First-principles data

HSE12 run on C49 HfSi2 in Cmcm, under 16 GPa pressure finished: lowest ω_opt(Γ) (< 0 if imaginary) = 138.5 cm^-1